zirconium diselenide, atomically thin sheet, uniaxial strain of +3% in the sheet plane, transverse to the shortest primitive vector / HSE06@PBE / calculated VBM–CBM gap: 1.26 eV
SnS2, sheet / HSE06 hybrid DFT / calculated VBM–CBM gap: 1.57 eV